{"formula": "clean W(110)", "case": "(cyclopentadienyl)tris(dimethylamido)hafnium adsorbed on a full inhibitor layer of aniline (bound by aniline → C6H6N* + ½ H2; 2.0 per nm²), less one molecule per cell,, surface cell area 1.48 nm²", "xc": "r2SCAN+rVV10", "shortest C–W distance between the molecule and the surface (C in the molecule, W in the surface) [angstrom]": 2.16, "z-position of the precursor Hf relative to the top heavy atom of the undisturbed layer [angstrom]": 1.9, "net Bader charge of the adsorbed molecule [e]": -1.14}